Simulation summary

1. GaCuNb (I4/mmm, No. 139): r2SCAN wavelength of the reflectance dip 510 nm, reflectivity at the dip wavelength 47 %
2. Pd$_5$Mg$_2$Sc (I4/mmm, No. 139): r2SCAN wavelength of the reflectance dip 670 nm, reflectivity at the dip wavelength 50 %